* 4H-SiC, La_Si center, 4H polytype, quasi-cubic (k) Si site, charge -1, no free-carrier scattering, 1e20 defects/cm³: PBEsol (partly with r2SCAN force constants) + T-matrix and Boltzmann transport (remark: the same calculation in r2SCAN missed its lab check on dopants that give free carriers; the defect's scattering is probably a little low; from a small supercell, whose images affect the defect strongly) phonon thermal conductivity normal to the c-axis at room temperature 125 W/(m K), phonon thermal conductivity parallel to the c-axis at room temperature 112 W/(m K)